Relaxed structures from a DFT study of these cases:
- an O vacancy with 2 N in place of 2 O beside it near the interface of orthorhombic HfO2(100) on amorphous SiO2
- an O vacancy near the interface of orthorhombic HfO2(100) on amorphous SiO2

They can include metastable forms and reference structures, such as a clean host or a free molecule. Learned potentials proposed many of the starting structures, and made any amorphous part.

A periodic cell (Hf50N2O171Si37, charge +3, net moment 1 μB), relaxed in r2SCAN:
260
Lattice="11.2608 0 0 0.0512 11.2991 0 0 0 25.829" pbc="T T T"
O 11.133 10.228 0.034
O 6.702 1.087 0.142
O 2.796 5.997 0.055
O 4.677 7.79 0.222
O 9.258 1.907 0.315
O 0.304 6.733 0.294
O 7.119 8.815 0.297
O 2.428 10.85 0.364
O 4.828 4.186 0.455
Hf 2.412 1.843 0.948
Hf 9.045 4.111 0.944
Hf 1.034 4.916 0.921
Hf 4.565 5.965 1.214
Hf 11.257 8.559 1.154
Hf 5.867 2.812 1.343
Hf 6.822 10.719 1.256
Hf 10.432 0.611 1.431
Hf 8.177 7.391 1.383
Hf 3.627 9.509 1.358
O 8.763 10.689 1.74
O 4.228 1.58 1.813
O 6.49 6.217 1.849
O 1.923 8.413 1.761
O 10.841 3.693 1.864
O 7.668 3.332 2.42
O 2.013 3.409 2.434
O 0.96 1.095 2.485
O 9.893 7.911 2.531
O 5.363 10.102 2.481
O 3.234 5.594 2.614
O 8.821 5.61 2.576
O 6.495 1.04 2.722
O 4.164 7.93 2.735
O 11.021 10.185 2.668
O 0.719 6.142 2.931
O 7.492 8.614 3.026
O 9.781 1.605 3.137
O 5.3 3.936 3.082
O 3.044 10.686 3.057
Hf 0.268 2.852 3.615
Hf 7.009 5.104 3.623
Hf 2.398 7.299 3.592
Hf 4.665 0.579 3.663
Hf 9.244 9.668 3.692
Hf 7.945 1.826 4.012
Hf 3.423 4.078 3.983
Hf 10.251 6.297 3.993
Hf 5.665 8.564 4.019
Hf 1.244 10.87 4.003
O 3.472 1.976 4.49
O 10.295 4.23 4.521
O 5.811 6.503 4.501
O 1.264 8.767 4.475
O 8.056 11.058 4.533
O 9.539 8.094 5.041
O 0.506 1.317 5.086
O 7.283 3.575 5.056
O 2.748 5.827 5.081
O 5.041 10.342 5.066
O 1.664 3.565 5.198
O 8.432 5.824 5.209
O 10.682 10.366 5.244
O 6.13 1.314 5.283
O 3.95 8.068 5.306
O 4.641 4.257 5.731
O 0.168 6.523 5.718
O 6.927 8.811 5.732
O 9.12 2.02 5.791
O 2.432 11.053 5.758
Hf 0.084 8.616 6.238
Hf 2.306 1.826 6.276
Hf 9.074 4.095 6.269
Hf 4.562 6.334 6.267
Hf 6.829 10.874 6.274
Hf 10.337 0.637 6.623
Hf 5.848 2.896 6.627
Hf 1.364 5.134 6.622
Hf 8.099 7.404 6.582
Hf 3.633 9.652 6.631
O 6.4 6.234 7.126
O 1.908 8.495 7.128
O 4.125 1.74 7.21
O 10.899 3.965 7.184
O 8.652 10.792 7.168
O 9.874 7.952 7.63
O 0.849 1.16 7.713
O 7.626 3.45 7.699
O 3.147 5.652 7.664
O 5.41 10.207 7.701
O 2.017 3.386 7.843
O 8.775 5.683 7.842
O 11.037 10.18 7.797
O 6.516 1.155 7.912
O 4.248 7.961 7.901
O 5.287 3.96 8.405
O 0.769 6.248 8.363
O 7.497 8.505 8.372
O 3.054 10.772 8.401
O 9.752 1.739 8.475
Hf 9.204 9.679 8.824
Hf 4.738 0.621 8.926
Hf 0.194 2.896 8.899
Hf 6.933 5.253 8.899
Hf 2.476 7.425 8.862
Hf 3.472 4.062 9.241
Hf 10.179 6.435 9.195
Hf 1.21 10.864 9.194
Hf 7.868 1.97 9.278
Hf 5.67 8.648 9.313
O 5.635 6.576 9.726
O 1.256 8.783 9.709
O 10.39 4.394 9.888
O 3.553 1.955 9.973
O 8.267 11.236 9.956
O 2.741 5.806 10.197
O 9.576 8.152 10.235
O 10.65 10.345 10.274
O 5.033 10.422 10.346
O 0.49 1.314 10.422
O 1.657 3.512 10.376
O 7.262 3.74 10.352
O 8.394 5.973 10.395
O 6.165 1.434 10.532
O 3.852 8.174 10.626
O 6.941 8.909 10.972
O 9.011 2.243 11.145
O 4.588 4.278 11.068
O 0.081 6.627 11.09
O 2.224 10.905 11.064
Hf 0.091 8.733 11.433
Hf 9.825 0.46 11.473
Hf 2.274 1.668 11.49
Hf 8.995 4.297 11.5
Hf 4.397 6.356 11.509
Hf 1.209 5.074 11.551
Hf 6.734 10.905 11.633
Hf 8.17 7.544 11.87
Hf 5.964 3.012 12.021
Hf 3.484 9.694 12.131
O 6.353 6.269 12.158
O 10.818 3.954 12.431
O 1.861 8.492 12.399
O 8.484 10.902 12.526
O 2.596 5.947 12.737
O 9.802 8.361 12.83
O 3.543 0.718 12.853
N 10.936 10.558 12.92
O 6.172 1.189 13.031
O 8.81 5.803 12.992
N 1.921 3.175 13.067
O 5.282 10.251 13.132
O 7.536 3.763 13.159
O 4.562 7.489 13.299
O 4.625 3.171 13.474
Si 6.083 7.066 13.627
O 7.243 8.15 13.579
Si 4.899 0.456 13.763
Si 0.428 3.625 13.775
Si 10.215 9.428 14.027
O 2.622 9.684 14.053
Si 3.221 3.342 14.218
Si 7.877 5.074 14.151
O 0.716 5.173 14.301
Si 2.218 5.891 14.361
O 10.974 2.476 14.607
O 6.522 5.853 14.643
O 0.212 8.71 14.736
O 3.216 4.798 14.958
Si 1.772 8.782 15.129
O 2.279 7.249 15.173
O 9.099 9.658 15.159
O 4.828 0.659 15.368
O 2.896 2.271 15.396
O 8.803 4.893 15.449
O 0.36 0.221 15.932
Si 10.999 1.703 16.044
Si 4.131 1.812 16.339
O 9.447 7.333 16.358
O 9.454 1.552 16.476
O 5.06 3.143 16.495
Si 9.156 8.917 16.622
O 1.798 9.449 16.606
Si 9.415 5.757 16.709
O 10.834 5.051 17.038
O 0.559 2.636 17.079
Si 0.578 10.403 17.122
O 7.495 3.093 17.257
O 7.752 9.124 17.428
O 10.442 9.589 17.373
Si 6.036 3.587 17.713
O 3.693 1.376 17.84
Si 8.68 2.149 17.766
Si 11.105 3.764 18.005
O 6.086 5.161 18.118
O 8.622 5.561 18.08
O 0.953 11.176 18.488
O 8.047 0.933 18.604
O 9.764 3.044 18.589
Si 7.049 8.894 18.899
O 5.571 2.747 19.013
Si 7.328 5.799 18.988
O 5.43 9.027 19.149
O 0.793 4.209 19.209
Si 4.27 1.839 19.31
O 7.309 7.365 19.307
O 1.269 6.828 19.623
Si 8.426 0.089 19.925
O 7.745 9.952 19.905
Si 0.337 10.86 19.958
O 10.054 11.216 19.985
O 4.731 0.529 20.112
O 0.508 9.283 20.177
Si 1.138 5.346 20.273
O 3.311 2.651 20.357
O 7.469 5.03 20.397
O 3.053 8.668 20.385
Si 1.538 8.128 20.562
Si 4.659 8.756 20.566
O 2.554 5.047 20.973
O 1 0.428 21.106
O 8.011 0.949 21.207
O 5.058 4.411 21.178
O 5.181 7.408 21.305
Si 3.568 3.888 21.406
O 0.029 5.423 21.473
Si 4.697 0.158 21.69
Si 6.571 4.62 21.67
O 5.026 9.879 21.68
O 1.14 7.719 22.099
O 7.17 3.261 22.278
O 3.277 0.444 22.359
Si 7.245 1.664 22.394
Si 1.701 0.646 22.523
O 5.777 1.008 22.537
Si 0.368 6.408 22.711
O 6.513 5.782 22.816
Si 5.438 6.989 22.839
O 3.43 3.611 23.014
O 1.399 2.112 23.153
O 4.033 6.547 23.528
O 10.327 6.673 23.626
O 1.247 10.863 23.646
O 1.51 5.78 23.69
O 8.106 1.408 23.757
O 6.01 8.211 23.769
Si 2.537 2.816 24.104
Si 2.685 6.633 24.395
O 2.245 8.201 24.771
O 3.333 1.72 24.978
Si 7.902 1.925 25.24
Si 10.109 6.411 25.221
Si 1.125 11.059 25.224
Si 5.73 8.728 25.252
O 1.884 3.546 25.485
O 10.597 4.744 25.497
O 7.393 3.421 25.616
O 5.14 10.181 25.698
O 0.596 1.226 25.78
O 8.571 5.883 25.802
O 9.623 7.976 25.809

A periodic cell (Hf50N2O171Si37, charge +3, net moment 1 μB), relaxed in r2SCAN:
260
Lattice="11.2608 0 0 0.0512 11.2991 0 0 0 25.829" pbc="T T T"
O 11.129 10.243 0.043
O 6.704 1.094 0.141
O 2.789 6.013 0.064
O 4.678 7.802 0.217
O 9.258 1.913 0.311
O 0.3 6.746 0.293
O 7.118 8.829 0.294
O 2.426 10.867 0.365
O 4.83 4.199 0.454
Hf 9.045 4.117 0.941
Hf 1.028 4.93 0.931
Hf 2.411 1.855 0.951
Hf 4.564 5.979 1.213
Hf 11.254 8.569 1.156
Hf 5.866 2.821 1.34
Hf 6.824 10.729 1.258
Hf 10.43 0.622 1.437
Hf 8.175 7.402 1.379
Hf 3.623 9.521 1.353
O 8.765 10.7 1.742
O 4.228 1.588 1.812
O 6.49 6.227 1.847
O 1.92 8.425 1.762
O 10.841 3.696 1.863
O 7.668 3.338 2.415
O 2.012 3.416 2.437
O 0.961 1.1 2.491
O 9.892 7.917 2.529
O 5.358 10.111 2.475
O 3.238 5.6 2.615
O 8.823 5.616 2.568
O 6.496 1.045 2.723
O 4.165 7.934 2.72
O 11.016 10.195 2.679
O 0.721 6.146 2.925
O 7.493 8.631 3.017
O 9.781 1.613 3.14
O 5.302 3.938 3.081
O 3.041 10.69 3.059
Hf 0.27 2.853 3.618
Hf 7.012 5.109 3.615
Hf 2.402 7.308 3.589
Hf 4.663 0.586 3.663
Hf 9.246 9.672 3.696
Hf 7.946 1.829 4.012
Hf 3.424 4.08 3.981
Hf 10.252 6.303 3.986
Hf 5.662 8.576 4.006
Hf 1.242 10.873 4.01
O 3.47 1.98 4.491
O 10.294 4.233 4.515
O 5.811 6.513 4.489
O 1.258 8.768 4.47
O 8.067 11.065 4.536
O 9.543 8.095 5.032
O 0.501 1.32 5.094
O 7.286 3.576 5.051
O 2.748 5.833 5.08
O 5.044 10.349 5.055
O 1.665 3.568 5.197
O 8.431 5.828 5.191
O 6.134 1.316 5.284
O 3.945 8.079 5.283
O 10.692 10.361 5.275
O 4.645 4.265 5.724
O 0.169 6.522 5.713
O 6.929 8.82 5.715
O 9.12 2.015 5.8
O 2.43 11.06 5.762
Hf 4.57 6.346 6.248
Hf 0.093 8.609 6.249
Hf 2.296 1.829 6.282
Hf 9.075 4.093 6.252
Hf 6.84 10.877 6.275
Hf 10.333 0.631 6.65
Hf 5.841 2.898 6.618
Hf 1.372 5.137 6.618
Hf 8.1 7.417 6.562
Hf 3.636 9.663 6.617
O 6.401 6.238 7.107
O 1.926 8.487 7.109
O 4.12 1.747 7.201
O 10.901 3.971 7.176
O 8.656 10.778 7.184
O 9.877 7.945 7.607
O 0.853 1.153 7.732
O 7.621 3.456 7.692
O 3.166 5.653 7.664
O 5.403 10.219 7.67
O 2.015 3.392 7.844
O 8.757 5.679 7.804
O 6.517 1.16 7.916
O 4.281 7.966 7.864
O 11.026 10.188 7.867
O 7.509 8.518 8.346
O 5.284 3.954 8.401
O 0.786 6.244 8.355
O 3.053 10.766 8.423
O 9.748 1.735 8.485
Hf 2.534 7.422 8.839
Hf 4.736 0.63 8.925
Hf 0.19 2.891 8.896
Hf 6.923 5.264 8.885
Hf 9.214 9.664 8.858
Hf 10.172 6.366 9.124
Hf 3.472 4.061 9.241
Hf 7.849 2.015 9.269
Hf 5.681 8.68 9.293
Hf 1.224 10.845 9.257
O 1.276 8.761 9.644
O 5.637 6.586 9.701
O 10.29 4.34 9.812
O 3.547 1.956 9.985
O 8.324 11.271 9.958
O 2.74 5.817 10.205
O 9.604 8.084 10.173
O 5.144 10.446 10.276
O 0.479 1.308 10.442
O 1.646 3.519 10.385
O 7.238 3.777 10.356
O 8.375 5.994 10.379
O 10.707 10.276 10.434
O 6.178 1.464 10.544
O 3.87 8.19 10.586
O 7.029 8.963 10.921
O 8.981 2.296 11.122
O 4.587 4.305 11.054
O 11.287 6.478 11.066
O 2.244 10.894 11.15
Hf 0.18 8.486 11.338
Hf 9.794 0.532 11.384
Hf 2.289 1.656 11.522
Hf 8.994 4.343 11.485
Hf 4.421 6.406 11.472
Hf 1.309 5.05 11.613
Hf 6.702 10.944 11.643
Hf 8.22 7.606 11.829
Hf 5.953 3.063 12.043
O 6.369 6.395 12.133
O 10.815 3.941 12.401
O 1.773 8.4 12.373
Hf 3.362 9.585 12.364
O 8.483 11.034 12.545
O 2.711 5.951 12.773
O 9.87 8.626 12.751
O 3.536 0.861 12.928
O 6.15 1.26 13.049
O 8.837 5.902 12.991
N 1.927 3.231 13.075
O 7.521 3.879 13.145
O 5.277 10.325 13.107
O 4.578 7.663 13.23
N 10.674 11.054 13.296
O 4.642 3.337 13.511
O 7.287 8.281 13.518
Si 6.101 7.224 13.577
Si 4.888 0.505 13.787
Si 0.417 3.669 13.759
Si 7.861 5.191 14.133
Si 10.164 9.537 14.086
Si 3.223 3.411 14.247
O 0.697 5.267 14.171
O 2.799 9.802 14.269
Si 2.209 5.964 14.368
O 10.998 2.547 14.645
O 6.521 6.015 14.607
O 0.26 8.94 14.676
O 3.118 4.839 15.045
O 2.22 7.332 15.156
Si 1.815 8.911 15.171
O 9.03 9.642 15.2
O 4.866 0.71 15.395
O 2.916 2.308 15.4
O 8.748 4.969 15.453
O 0.339 0.253 15.953
Si 11.011 1.75 16.068
Si 4.143 1.851 16.353
O 9.481 7.36 16.39
O 9.457 1.615 16.471
O 5.061 3.19 16.525
Si 9.4 5.78 16.724
Si 9.118 8.924 16.672
O 1.715 9.445 16.706
O 10.81 5.039 17.015
O 0.58 2.654 17.115
Si 0.521 10.441 17.164
O 7.5 3.127 17.294
O 10.368 9.656 17.411
O 7.703 9.095 17.455
Si 6.039 3.617 17.745
Si 8.686 2.175 17.779
O 3.695 1.41 17.852
Si 11.104 3.784 18.02
O 8.627 5.604 18.11
O 6.092 5.189 18.155
O 0.862 11.256 18.515
O 8.078 0.927 18.584
O 9.77 3.061 18.613
Si 7.016 8.897 18.935
O 5.576 2.766 19.039
Si 7.333 5.819 19.029
O 0.79 4.256 19.21
O 5.399 9.028 19.164
Si 4.267 1.865 19.326
O 7.3 7.38 19.375
O 1.259 6.865 19.632
Si 8.392 0.112 19.941
O 7.705 9.979 19.917
Si 0.295 10.899 19.994
O 4.719 0.553 20.13
O 10.01 11.222 20.097
O 0.494 9.32 20.167
Si 1.136 5.383 20.282
O 3.307 2.682 20.367
O 7.48 5.031 20.427
O 3.029 8.709 20.41
Si 1.516 8.166 20.571
Si 4.633 8.777 20.586
O 2.552 5.082 20.979
O 0.984 0.464 21.123
O 7.929 1.013 21.175
O 5.053 4.444 21.187
O 5.15 7.425 21.317
Si 3.563 3.919 21.415
O 0.025 5.449 21.478
Si 4.682 0.178 21.708
Si 6.563 4.643 21.695
O 5.019 9.9 21.692
O 1.108 7.758 22.105
O 7.139 3.289 22.331
O 3.26 0.457 22.37
Si 7.211 1.69 22.412
Si 1.688 0.671 22.539
O 5.749 1.028 22.571
Si 0.355 6.436 22.716
O 6.506 5.814 22.829
Si 5.425 7.014 22.849
O 3.423 3.64 23.021
O 1.394 2.138 23.168
O 4.024 6.572 23.544
O 10.312 6.686 23.628
O 1.503 5.814 23.692
O 1.23 10.883 23.654
O 8.101 1.409 23.752
O 6.004 8.241 23.766
Si 2.536 2.839 24.113
Si 2.676 6.658 24.409
O 2.239 8.226 24.792
O 3.334 1.74 24.982
Si 7.903 1.93 25.238
Si 10.103 6.422 25.223
Si 1.119 11.075 25.231
Si 5.728 8.746 25.252
O 1.885 3.564 25.494
O 10.596 4.757 25.5
O 7.394 3.427 25.611
O 5.136 10.197 25.699
O 0.594 1.243 25.787
O 8.567 5.892 25.8
O 9.62 7.988 25.809

A periodic cell (Hf50N2O171Si37, charge +4), relaxed in r2SCAN:
260
Lattice="11.2608 0 0 0.0512 11.2991 0 0 0 25.829" pbc="T T T"
O 11.146 10.235 0.039
O 6.7 1.06 0.136
O 2.827 6.009 0.146
O 4.917 7.658 0.192
O 9.261 1.873 0.307
O 0.303 6.73 0.301
O 7.223 8.832 0.261
O 4.833 4.104 0.447
O 2.442 10.913 0.382
Hf 2.423 1.827 0.908
Hf 9.066 4.077 0.916
Hf 1.062 4.916 0.879
Hf 3.53 9.261 1.008
Hf 11.236 8.554 1.135
Hf 4.603 5.877 1.209
Hf 6.8 10.672 1.226
Hf 5.894 2.758 1.337
Hf 10.431 0.593 1.422
Hf 8.186 7.356 1.358
O 4.232 1.562 1.791
O 10.858 3.662 1.841
O 8.754 10.678 1.76
O 6.536 6.148 1.855
O 1.833 8.412 1.878
O 7.688 3.296 2.419
O 2.033 3.384 2.415
O 5.327 10.062 2.404
O 0.951 1.075 2.473
O 9.887 7.878 2.517
O 8.857 5.563 2.559
O 4.153 7.889 2.609
O 6.5 0.996 2.731
O 3.286 5.564 2.661
O 11.001 10.164 2.68
O 0.737 6.082 2.945
O 7.481 8.596 2.994
O 5.317 3.893 3.083
O 3.022 10.659 3.076
O 9.78 1.585 3.153
Hf 2.413 7.285 3.544
Hf 4.604 0.505 3.575
Hf 0.276 2.817 3.574
Hf 7.025 5.068 3.591
Hf 9.226 9.632 3.657
Hf 5.621 8.557 3.911
Hf 7.939 1.782 4
Hf 3.427 4.03 3.961
Hf 10.265 6.258 3.955
Hf 1.266 10.814 3.958
O 3.462 1.926 4.492
O 10.294 4.184 4.523
O 5.801 6.485 4.459
O 1.249 8.714 4.503
O 8.1 11.034 4.566
O 9.544 8.052 5.017
O 5.044 10.311 5.03
O 0.502 1.268 5.074
O 7.305 3.528 5.062
O 2.737 5.792 5.097
O 1.653 3.529 5.185
O 8.419 5.794 5.171
O 3.924 8.049 5.218
O 6.154 1.274 5.302
O 10.675 10.304 5.281
O 4.654 4.233 5.716
O 0.135 6.465 5.742
O 6.922 8.791 5.683
O 2.397 11.017 5.785
O 9.139 1.974 5.886
Hf 2.278 1.789 6.236
Hf 9.086 4.065 6.223
Hf 4.572 6.314 6.185
Hf 0.097 8.545 6.225
Hf 6.838 10.831 6.241
Hf 8.095 7.387 6.506
Hf 10.358 0.532 6.574
Hf 5.855 2.866 6.578
Hf 1.391 5.103 6.587
Hf 3.634 9.621 6.555
O 6.393 6.211 7.085
O 1.925 8.447 7.111
O 4.113 1.718 7.168
O 10.886 3.922 7.207
O 8.642 10.794 7.239
O 9.852 7.935 7.612
O 0.769 1.159 7.745
O 7.645 3.424 7.714
O 3.176 5.635 7.662
O 5.382 10.201 7.657
O 2.04 3.368 7.817
O 8.759 5.658 7.783
O 4.283 7.942 7.827
O 6.496 1.147 7.932
O 11.028 10.157 7.886
O 7.493 8.495 8.327
O 5.304 3.919 8.394
O 0.785 6.204 8.366
O 3.036 10.745 8.401
Hf 4.682 0.639 8.848
Hf 6.927 5.258 8.846
Hf 2.533 7.396 8.808
Hf 9.199 9.62 8.836
Hf 0.232 2.93 8.886
O 9.742 1.653 8.967
Hf 10.166 6.328 9.108
Hf 3.488 4.065 9.207
Hf 5.665 8.653 9.235
Hf 1.247 10.813 9.246
Hf 7.714 2.059 9.298
O 5.646 6.58 9.688
O 1.284 8.757 9.654
O 10.248 4.298 9.834
O 3.518 1.962 9.913
O 8.249 11.248 10.082
O 2.759 5.816 10.199
O 9.603 8.062 10.168
O 5.111 10.445 10.267
O 1.651 3.544 10.358
O 7.196 3.807 10.367
O 8.364 5.979 10.366
O 0.553 1.332 10.461
O 6.079 1.476 10.521
O 10.689 10.285 10.47
O 3.878 8.175 10.559
O 7.044 9.009 10.878
Hf 9.903 0.809 10.977
O 4.58 4.281 11.064
O 11.281 6.47 11.061
O 2.292 10.92 11.174
Hf 0.171 8.476 11.324
O 8.719 2.305 11.405
Hf 2.375 1.689 11.525
Hf 8.977 4.353 11.533
Hf 4.43 6.384 11.455
Hf 6.588 10.954 11.505
Hf 1.33 5.067 11.603
Hf 8.189 7.582 11.764
Hf 5.982 3.086 12.096
O 6.37 6.42 12.135
Hf 3.378 9.524 12.323
O 10.832 3.91 12.362
O 1.766 8.388 12.358
O 9.821 8.608 12.731
O 8.704 11.192 12.714
O 2.73 5.978 12.76
O 3.687 1.049 12.883
O 6.287 1.229 13.038
O 8.845 5.946 12.999
N 1.967 3.27 13.066
O 5.263 10.363 13.058
N 9.882 11.032 13.087
O 7.496 3.963 13.201
O 4.575 7.706 13.197
O 7.272 8.365 13.434
O 4.709 3.432 13.569
Si 6.102 7.294 13.559
Si 0.438 3.683 13.73
Si 4.964 0.543 13.775
O 0.682 5.3 14.096
Si 10.04 9.463 14.098
Si 7.867 5.269 14.175
O 2.836 9.855 14.219
Si 3.255 3.471 14.26
Si 2.179 6.014 14.34
O 0.277 9.233 14.502
O 11.011 2.583 14.626
O 6.548 6.138 14.628
O 3.084 4.904 15.049
O 2.092 7.412 15.075
Si 1.797 9.015 15.106
O 8.941 9.552 15.224
O 4.921 0.754 15.373
O 2.96 2.346 15.389
O 8.755 5.032 15.485
O 0.324 0.306 15.895
Si 11.016 1.803 16.059
O 9.459 1.664 16.439
Si 4.179 1.882 16.354
O 9.56 7.371 16.448
O 5.08 3.226 16.55
O 1.663 9.5 16.644
Si 9.106 8.905 16.739
Si 9.427 5.789 16.783
O 0.597 2.684 17.11
O 10.827 5.036 17.058
Si 0.494 10.519 17.128
O 7.516 3.136 17.314
O 10.342 9.733 17.368
O 7.698 9.04 17.513
O 3.721 1.394 17.829
Si 8.699 2.17 17.781
Si 6.058 3.616 17.789
Si 11.121 3.777 18.064
O 6.115 5.179 18.23
O 8.639 5.618 18.153
O 0.759 0.075 18.455
O 8.121 0.887 18.55
O 9.785 3.036 18.627
O 5.605 2.709 19.042
Si 7.01 8.864 19.003
Si 7.36 5.804 19.105
O 5.392 8.962 19.186
Si 4.28 1.826 19.322
O 0.774 4.216 19.285
O 7.337 7.364 19.47
O 1.21 6.821 19.614
Si 8.404 0.104 19.937
O 0.544 9.325 19.908
O 7.679 9.991 19.943
Si 0.304 10.906 19.934
O 4.711 0.503 20.117
O 10.015 11.174 20.115
O 3.314 2.657 20.342
Si 1.179 5.364 20.324
O 3.012 8.636 20.382
O 7.532 4.992 20.484
Si 1.471 8.165 20.485
Si 4.605 8.704 20.6
O 2.657 5.107 20.894
O 1.022 0.391 21.096
O 7.961 1.054 21.139
O 5.108 4.355 21.171
O 5.129 7.356 21.331
Si 3.595 3.904 21.376
O 0.181 5.423 21.608
Si 4.685 0.126 21.697
Si 6.589 4.592 21.736
O 4.977 9.841 21.694
O 0.943 7.901 22.002
O 3.279 0.457 22.369
Si 7.231 1.648 22.412
O 7.158 3.248 22.396
Si 1.701 0.638 22.519
O 5.783 0.955 22.542
Si 0.392 6.561 22.745
O 6.482 5.754 22.864
Si 5.438 6.988 22.871
O 3.391 3.662 22.98
O 1.393 2.11 23.129
O 10.299 6.688 23.617
O 1.24 10.865 23.642
O 4.063 6.667 23.656
O 6.152 8.212 23.697
O 8.115 1.333 23.752
O 1.561 6.205 23.802
Si 2.53 2.833 24.063
Si 2.766 6.932 24.602
O 3.343 1.743 24.938
O 2.596 8.459 25.136
Si 7.908 1.883 25.225
Si 10.114 6.396 25.202
Si 5.862 8.682 25.186
Si 1.138 11.063 25.217
O 1.879 3.557 25.437
O 10.615 4.736 25.474
O 7.41 3.384 25.604
O 5.186 10.1 25.601
O 0.593 1.231 25.768
O 8.58 5.855 25.789
O 9.623 7.955 25.795
